tetragonal Ag1 Ba1 Hf1 K1 S4 (P-42c); PBEsol; onset of strong absorption (10 per μm): 2.550 eV; reflectance at 589 nm: 23.10 %; refractive index at 589 nm: 2.840; extinction coefficient at 589 nm: 0.168; refractive index at 193 nm: 1.911; extinction coefficient at 193 nm: 1.595
cubic Cd1 F3 Tl1 (Pm-3m); r2SCAN; onset of strong absorption (10 per μm): 4.847 eV; reflectance at 589 nm: 7.977 %; refractive index at 589 nm: 1.787; extinction coefficient at 589 nm: 0.000; refractive index at 193 nm: 1.990; extinction coefficient at 193 nm: 0.829
orthorhombic Mg4 S1 Se2 Te1 (Fmm2); BLYP; onset of strong absorption (10 per μm): 3.630 eV; reflectance at 589 nm: 17.54 %; refractive index at 589 nm: 2.441; extinction coefficient at 589 nm: 0.000; refractive index at 193 nm: 1.989; extinction coefficient at 193 nm: 1.743
Ag2MnSO6 (R3); HSE06; onset of strong absorption (10 per μm): 3.462 eV; reflectance at 589 nm: 16.61 %; refractive index at 589 nm: 2.376; extinction coefficient at 589 nm: 0.000; refractive index at 193 nm: 1.918; extinction coefficient at 193 nm: 1.122
cubic Ge1 O3 Si1 (Pm-3m), on the lattice of GeTiO3; TM; onset of strong absorption (10 per μm): 3.052 eV; reflectance at 589 nm: 24.76 %; refractive index at 589 nm: 2.981; extinction coefficient at 589 nm: 0.003; refractive index at 193 nm: 1.165; extinction coefficient at 193 nm: 2.286
monoclinic B2 Cu2 S3 Se1 (Pc), -3% uniaxial strain along [100]; HSE06; onset of strong absorption (10 per μm): 3.716 eV; reflectance at 589 nm: 23.46 %; refractive index at 589 nm: 2.879; extinction coefficient at 589 nm: 0.000; refractive index at 193 nm: 2.165; extinction coefficient at 193 nm: 1.536
cubic Cs2 F6 Rh1 Tl1 (Fm-3m); HSE06; onset of strong absorption (10 per μm): 5.002 eV; reflectance at 589 nm: 6.438 %; refractive index at 589 nm: 1.680; extinction coefficient at 589 nm: 0.000; refractive index at 193 nm: 1.456; extinction coefficient at 193 nm: 0.169
orthorhombic Xe (Fmmm); LDA; onset of strong absorption (10 per μm): 6.603 eV; reflectance at 589 nm: 6.765 %; refractive index at 589 nm: 1.703; extinction coefficient at 589 nm: 0.000; refractive index at 193 nm: 2.161; extinction coefficient at 193 nm: 0.128; vs experiment: Xe (solid, Fm-3m): refractive index 1.443 (at 546.1 nm, solid at the triple point)
hexagonal Cs1 La2 O4 Rb1 (P-6m2), -3% uniaxial strain along [1-100], other dimensions held; PBEsol; onset of strong absorption (10 per μm): 4.229 eV; reflectance at 589 nm: 13.37 %; refractive index at 589 nm: 2.153; extinction coefficient at 589 nm: 0.000; refractive index at 193 nm: 2.221; extinction coefficient at 193 nm: 1.035
BeCd3Se2Te2 (Pmm2); AM05; onset of strong absorption (10 per μm): 2.171 eV; reflectance at 589 nm: 28.69 %; refractive index at 589 nm: 3.247; extinction coefficient at 589 nm: 0.418; refractive index at 193 nm: 1.612; extinction coefficient at 193 nm: 2.143
Ruddlesden-Popper Ba2SnO4 (I4/mmm); SCAN; onset of strong absorption (10 per μm): 4.572 eV; reflectance at 589 nm: 11.85 %; refractive index at 589 nm: 2.050; extinction coefficient at 589 nm: 0.000; refractive index at 193 nm: 2.510; extinction coefficient at 193 nm: 0.764
Sr2ZrO2Se2 (I4/mmm), on the lattice of Sr2ZrO2S2; CAM-B3LYP; onset of strong absorption (10 per μm): 5.592 eV; reflectance at 589 nm: 12.65 %; refractive index at 589 nm: 2.104; extinction coefficient at 589 nm: 0.000; refractive index at 193 nm: 2.711; extinction coefficient at 193 nm: 0.414
monoclinic As2 S1 Se2 (C2/m), at 0.5 GPa; r2SCAN+D4 (remark: doubtful); onset of strong absorption (10 per μm): 1.265 eV
monoclinic Cd1 Mg2 O4 Zn1 (C2/m); HSE06; onset of strong absorption (10 per μm): 4.558 eV; reflectance at 589 nm: 9.711 %; refractive index at 589 nm: 1.905; extinction coefficient at 589 nm: 0.000; refractive index at 193 nm: 2.129; extinction coefficient at 193 nm: 0.447
orthorhombic Mg1 S6 Zn5 (C222), -2% uniaxial strain along [001]; HSE06; onset of strong absorption (10 per μm): 4.838 eV; reflectance at 589 nm: 15.56 %; refractive index at 589 nm: 2.303; extinction coefficient at 589 nm: 0.000; refractive index at 193 nm: 3.157; extinction coefficient at 193 nm: 0.831
NaScW2O8 (P-3m1); MS0; onset of strong absorption (10 per μm): 4.816 eV; reflectance at 589 nm: 10.86 %; refractive index at 589 nm: 1.983; extinction coefficient at 589 nm: 0.000; refractive index at 193 nm: 1.817; extinction coefficient at 193 nm: 1.164
monoclinic Au2 Cd1 S3 Se1 Si1 (Cm); GW (G0W0 from HSE06); onset of strong absorption (10 per μm): 3.316 eV; reflectance at 589 nm: 22.87 %; refractive index at 589 nm: 2.833; extinction coefficient at 589 nm: 0.015; refractive index at 193 nm: 2.155; extinction coefficient at 193 nm: 1.628
monoclinic Al3 B1 N1 P3 (Cm), +2% biaxial strain in the (010) plane; r2SCAN; onset of strong absorption (10 per μm): 2.767 eV; reflectance at 589 nm: 28.15 %; refractive index at 589 nm: 3.253; refractive index at 193 nm: 2.123; extinction coefficient at 193 nm: 2.642
monoclinic ordered Sn0.75Ge0.25Te (P2/c); r2SCAN; onset of strong absorption (10 per μm): 0.784 eV; reflectance at 589 nm: 71.21 %; refractive index at 589 nm: 3.359; extinction coefficient at 589 nm: 5.260; extinction coefficient at 193 nm: 1.669
Rb3CoH6 (Fm-3m), +2.4% biaxial strain in the (111) plane, other dimensions held; HSE06; onset of strong absorption (10 per μm): 5.166 eV; reflectance at 589 nm: 8.066 %; refractive index at 589 nm: 1.793; extinction coefficient at 589 nm: 0.000; refractive index at 193 nm: 1.959; extinction coefficient at 193 nm: 1.220
Kr (Fm-3m), at 8 GPa; HISS; onset of strong absorption (10 per μm): 10.68 eV; reflectance at 589 nm: 5.661 %; refractive index at 589 nm: 1.624; extinction coefficient at 589 nm: 0.000; refractive index at 193 nm: 1.734; extinction coefficient at 193 nm: 0.000; vs experiment: Kr (solid, Fm-3m) at ambient pressure: refractive index 1.367 (at 589 nm, 67 K)
rhombohedral ordered Mg0.8Zn0.2S (R-3m); HSE06; onset of strong absorption (10 per μm): 4.779 eV; reflectance at 589 nm: 16.92 %; refractive index at 589 nm: 2.397; extinction coefficient at 589 nm: 0.000; refractive index at 193 nm: 3.473; extinction coefficient at 193 nm: 1.270
trigonal ordered Sc0.5Ga0.5N (P-3m1), on the lattice of InGaN2; M05; onset of strong absorption (10 per μm): 3.528 eV; reflectance at 589 nm: 22.97 %; refractive index at 589 nm: 2.841; extinction coefficient at 589 nm: 0.000; refractive index at 193 nm: 2.973; extinction coefficient at 193 nm: 1.559
orthorhombic O4 Sn1 Sr2 (Fddd); r2SCAN; onset of strong absorption (10 per μm): 4.092 eV; reflectance at 589 nm: 9.634 %; refractive index at 589 nm: 1.900; extinction coefficient at 589 nm: 0.000; refractive index at 193 nm: 2.148; extinction coefficient at 193 nm: 0.451
tetragonal In1 P1 Pd2 Zr2 (I-42d), +2.25% biaxial strain in the (100) plane; r2SCAN; onset of strong absorption (10 per μm): 1.286 eV; reflectance at 589 nm: 50.43 %; refractive index at 589 nm: 4.716; extinction coefficient at 589 nm: 2.320; refractive index at 193 nm: 1.884; extinction coefficient at 193 nm: 2.419
LiBaAgHfS4 (P-42c); PBEsol0; onset of strong absorption (10 per μm): 4.165 eV; reflectance at 589 nm: 15.16 %; refractive index at 589 nm: 2.276; extinction coefficient at 589 nm: 0.000; refractive index at 193 nm: 2.498; extinction coefficient at 193 nm: 1.642
monoclinic H2 Lu1 O2 S2 Y1 (Pm), +1.2% biaxial strain in the (001) plane; PBEsol; onset of strong absorption (10 per μm): 3.540 eV; reflectance at 589 nm: 18.61 %; refractive index at 589 nm: 2.517; extinction coefficient at 589 nm: 0.000; refractive index at 193 nm: 2.168; extinction coefficient at 193 nm: 1.449
orthorhombic Ba3 O4 Zn1 (Amm2); DD-r2SCANH; onset of strong absorption (10 per μm): 4.969 eV; reflectance at 589 nm: 8.966 %; refractive index at 589 nm: 1.855; extinction coefficient at 589 nm: 0.000; refractive index at 193 nm: 2.284; extinction coefficient at 193 nm: 0.315
Mg2Ta2O7 (C2/m); r2SCAN; onset of strong absorption (10 per μm): 5.069 eV; reflectance at 589 nm: 10.20 %; refractive index at 589 nm: 1.938; extinction coefficient at 589 nm: 0.000; refractive index at 193 nm: 2.247; extinction coefficient at 193 nm: 0.542
monoclinic ordered Ga0.4Al0.6P (Cm), -1.5% uniaxial strain along [100]; N12; onset of strong absorption (10 per μm): 3.166 eV; reflectance at 589 nm: 28.82 %; refractive index at 589 nm: 3.318; extinction coefficient at 589 nm: 0.000; refractive index at 193 nm: 1.327; extinction coefficient at 193 nm: 2.852
triclinic Cu1 Ge1 Li1 Mg1 S1 Te3 (P1); PBEsol; onset of strong absorption (10 per μm): 1.305 eV; reflectance at 589 nm: 25.96 %; refractive index at 589 nm: 2.807; extinction coefficient at 589 nm: 0.819; refractive index at 193 nm: 1.590; extinction coefficient at 193 nm: 2.143
tetragonal Cl1 F1 Yb1 (P4/nmm); r2SCAN; onset of strong absorption (10 per μm): 7.834 eV; reflectance at 589 nm: 8.104 %; refractive index at 589 nm: 1.796; extinction coefficient at 589 nm: 0.000; refractive index at 193 nm: 2.072; extinction coefficient at 193 nm: 0.000